First-principles data

Measurements on Ca3N2 (Ia-3) find a formation enthalpy of -431 kJ/mol, or -0.8934 eV/atom (single crystal, 298 K). r2SCAN predicts that beta-Ca$_{3}$N$_{2}$ has an enthalpy of formation of -0.94 eV per atom.
rVV10 gives hexagonal In$_{2}$MoS$_{2}$ in No. 194 an enthalpy of formation of -0.48 eV per atom.
r2SCAN predicts that orthorhombic RbLaSiO$_{4}$ in No. 19 has an enthalpy of formation of -3.15 eV per atom.
r2SCAN gives LiLuMo2O8 in I-4 an enthalpy of formation of -2.58 eV per atom.
PBE0 gives Zn2Ti3O8 in P-1 an enthalpy of formation of -2.67 eV per atom.
r2SCAN gives rhombohedral NaSbSe$_{2}$ in No. 166 an enthalpy of formation of -0.72 eV per atom.
r2SCAN+rVV10 predicts that Cu2ZnGaSi2P3S3 in P31 has an enthalpy of formation of -0.52 eV per atom.
r2SCAN gives monoclinic CsSi$_{8}$H in No. 11 an enthalpy of formation of -0.01 eV per atom.
r2SCAN gives orthorhombic ScNiP in No. 62 an enthalpy of formation of -1.28 eV per atom.
r2SCAN+rVV10 predicts that rhombohedral Na$_{9}$CoGe$_{6}$O$_{18}$ in No. 161 has an enthalpy of formation of -1.89 eV per atom.
r2SCAN predicts that K2Hg in Cmcm has an enthalpy of formation of -0.12 eV per atom.
r2SCAN+rVV10 gives cubic NOF$_{3}$ in No. 205 an enthalpy of formation of -0.61 eV per atom.
r2SCAN predicts that tetragonal La$_{5}$Ir$_{3}$ in No. 130 has an enthalpy of formation of -0.73 eV per atom.
optB86b-vdW gives trigonal PoTe$_{2}$ in No. 164 an enthalpy of formation of -0.01 eV per atom.
r2SCAN predicts that trigonal HfRuP$_{8}$ in No. 163 has an enthalpy of formation of -0.49 eV per atom.
r2SCAN gives X1-Nd$_{2}$SiO$_{5}$ an enthalpy of formation of -3.56 eV per atom.
rev-vdW-DF2 predicts that rhombohedral BaIn$_{2}$Te$_{2}$ in No. 166 has an enthalpy of formation of -0.84 eV per atom.
r2SCAN gives cubic Co$_{2}$PdTe$_{4}$ in No. 227 an enthalpy of formation of -0.23 eV per atom.
r2SCAN+rVV10 gives rhombohedral W$_{2}$Se$_{3}$S in No. 160 an enthalpy of formation of -0.68 eV per atom.
r2SCAN gives tetragonal NiZnAl$_{4}$ in No. 123 an enthalpy of formation of -0.27 eV per atom.
r2SCAN gives La2Lu6Ga in I4/mmm an enthalpy of formation of -0.09 eV per atom.
r2SCAN+U+rVV10 gives orthorhombic Ni$_{6}$GeO$_{8}$ in No. 65 an enthalpy of formation of -1.33 eV per atom.
r2SCAN+rVV10 gives trigonal MgZr$_{2}$N$_{3}$ in No. 164 an enthalpy of formation of -1.78 eV per atom.
PBEsol predicts that rhombohedral KNaTaWO$_{6}$ in No. 160 has an enthalpy of formation of -2.45 eV per atom.
r2SCAN gives hexagonal MnRhSn in No. 194 an enthalpy of formation of -0.40 eV per atom.
r2SCAN gives orthorhombic B$_{6}$C in No. 63 an enthalpy of formation of -0.05 eV per atom.
In the lab, WSi2 (I4/mmm) shows a formation enthalpy of -92.885 kJ/mol. r2SCAN+D4 gives WSi2 in P63/mmc an enthalpy of formation of 0.03 eV per atom.
HSE06+D3 gives monoclinic (NF$_{3}$)(CF$_{4}$) in No. 8 an enthalpy of formation of -1.34 eV per atom.
PBEsol predicts that tetragonal Ta$_{5}$AlSb$_{2}$ in No. 140 has an enthalpy of formation of -0.16 eV per atom.
r2SCAN predicts that trigonal Be$_{7}$SiN$_{6}$ in No. 164 has an enthalpy of formation of -1.20 eV per atom.
r2SCAN gives Fe3Al2Si3 in P-1 an enthalpy of formation of -0.29 eV per atom.
r2SCAN gives trigonal ScMo$_{2}$SiS$_{7}$ in No. 149 an enthalpy of formation of -1.16 eV per atom.